{"formula": "C (carbon)", "sg": "No. 206", "case": "(001) facet, H-terminated 8.9 Å slab", "observed": "bulk C (diamond, Fd-3m): band gap = 5.6 eV (0 K)", "xc": "DFT (PBEsol)", "calculated band-gap energy [eV]": 2.47}
{"formula": "InGaNAs", "sg": "P3m1", "case": "(11-20) surface, 3.8 Å film", "xc": "DFT (PBE)", "surface formation energy [J/m2]": 0.37}
{"formula": "cubic disilver oxide", "case": "H_O, sublattice concentration 1/8", "xc": "DFT (PBEsol)", "⟨d⟩ from the doped site to its 4 NNs [Å]": 1.862, "change in average atomic volume [%]": -6.321}
{"formula": "rutile TiO2", "sg": "P42/mnm", "case": "(001) surface, 8.8 Å film", "observed": "TiO2 (rutile, P42/mnm): electron affinity = 4 eV", "xc": "DFT (PBEsol)", "conduction band minimum below the vacuum level [eV]": 3.79}
{"formula": "BiInAsSb", "sg": "No. 160", "case": "(11-20) facet, slab thickness = 6.2 Å", "xc": "DFT (PBE)", "electron work function [eV]": 4.03}
{"formula": "ordered Mg0.5Zn0.5F2", "sg": "No. 113", "case": "Li_Zn, sublattice concentration 1/4", "xc": "DFT (PBE)", "unit-cell parameter a [Å]": 4.714, "cell length c [Å]": 6.228, "⟨d⟩ from the doped site to its 6 NNs [Å]": 2.076, "change in average atomic volume [%]": -1.934}
{"formula": "TaMoS3Te", "sg": "P3m1", "case": "neutral Ta interstitial, 24-atom cell, from the pure elements", "xc": "optB88-vdW", "remark": "doubtful: it includes the strain energy of another functional's geometry", "formation enthalpy [eV]": -0.04}
{"formula": "Hf4S3Te3Se2", "case": "2D slab", "xc": "r2SCAN meta-GGA", "electron work function [eV]": 4.95}
{"formula": "InGaAl2O6", "sg": "No. 146", "case": "neutral V_Al (site 1 of 2), pure-element reservoirs, 40-atom supercell", "xc": "DFT (PBEsol)", "formation enthalpy [eV]": 11.81}
{"formula": "c-elemental silicon", "case": "(111) facet, H-terminated 9.4 Å slab", "observed": "bulk Si (diamond, Fd-3m): smallest direct gap = 3.4 eV (approximate)", "xc": "HSE06 hybrid DFT", "calculated minimum direct band gap [eV]": 2.544}
{"formula": "Ti2TaNbO8", "sg": "No. 6", "xc": "SevenNet-l3i5 (machine-learned potential)", "VRH shear modulus G [GPa]": 78.29, "polycrystalline Young's modulus (Hill) [GPa]": 205.0, "highest Γ-point phonon frequency of the simulation cell [1/cm]": 632.7}
{"formula": "Mg4Sn3SiN8", "sg": "No. 160", "xc": "r2SCAN meta-GGA", "E_form [eV/atom]": -0.50}
{"formula": "WSSe", "sg": "P-3m1", "case": "sheet, 4 layers", "xc": "PBE+D3(BJ)", "cleavage energy [J/m2]": 0.62}
{"formula": "Ga2AlP2As", "sg": "No. 156", "xc": "revPBE", "calculated max. energy gap near E_F [eV]": 1.438, "calculated E_gap (HOMO-LUMO) [eV]": 1.438}
{"formula": "ZrSSe", "sg": "No. 1", "case": "In_Zr (next to 3 S and 3 Se), sublattice concentration 1/12", "xc": "MACE-MPA-0 (machine-learned potential)", "remark": "doubtful: it includes the strain energy of another functional's geometry", "energy of substitution [eV]": 3.88}
{"formula": "TaMoSe4", "sg": "No. 187", "case": "neutral Se_Ta, pure-element reservoirs, 24-atom supercell", "xc": "PET-OMAD-S (machine-learned potential)", "remark": "doubtful: it includes the strain energy of another functional's geometry", "formation enthalpy [eV]": 3.78}
{"formula": "ordered Sn0.5Ge0.5Sb", "sg": "No. 160", "case": "(11-20) facet, slab thickness = 9.7 Å", "xc": "DFT (PBE)", "remark": "doubtful", "density of states within about 0.2 eV of the Fermi energy [states/eV per atom]": 0.318}
{"formula": "RuFe2Pd", "sg": "No. 123", "case": "(110) facet, slab thickness = 8.4 Å", "xc": "DFT (PBEsol)", "remark": "not the ground state", "surface formation energy [J/m2]": 2.16}
{"formula": "ZnSiN2 (zinc silicon nitride)", "sg": "No. 156", "case": "at a (0001) biaxial strain of -0.75%, indices referred to the ordered structure's axes", "xc": "PBEsol0", "calculated max. energy gap near E_F [eV]": 2.800, "calculated E_gap (HOMO-LUMO) [eV]": 2.800}
{"formula": "VWN2", "sg": "No. 25", "case": "Nb_V, sublattice concentration 1/8", "xc": "AM05", "density of states within about 0.4 eV of the Fermi energy [states/eV per atom]": 0.433}
{"formula": "Bi2FeAlO6", "sg": "No. 146", "case": "neutral V_Bi (site 1 of 2), pure-element reservoirs, 30-atom supercell", "xc": "DFT (PBE)", "formation enthalpy [eV]": 4.16}
{"formula": "TiNi2Al3", "sg": "No. 164", "xc": "DFT (PBE)", "density of states within about 0.4 eV of the Fermi energy [states/eV per atom]": 0.768}
{"formula": "LuNbO4 (lutetium orthoniobate)", "sg": "No. 13", "case": "(001) facet, slab thickness = 5.2 Å", "xc": "HSE06@PBE", "calculated band-gap energy [eV]": 5.98}
{"formula": "ZrSnS4", "sg": "No. 10", "case": "2D slab, 4 layers thick", "xc": "r2SCAN+rVV10", "conduction band minimum below the vacuum level [eV]": 6.46}